Calculations on the etch step SOCl2(g) → Cl (on 1 Ti) + SOCl (on 1 O and 1 Ti) (SOCl2 breaking its S-Cl bond) on bare rutile TiO2(110) (1.15 nm² cell) with r2SCAN+rVV10 (remark: sensitive to the slab's thickness) yield a Cl-S distance at the transition state (a bond that the reaction breaks) of 2.46 Å and a lower bound on the transition state's imaginary frequency of 162 cm-1.